SiO2 (ATO, 298 K, 8 bar) was studied in PBE-D3(BJ), where its framework energy relative to the quartz phase equals 8.5 kJ/mol per T.

ATO-type AlPO4 at 315 K and 4 bar was studied in PBE-D3(BJ), where its framework energy relative to the quartz phase equals 8.06 kJ/mol per T.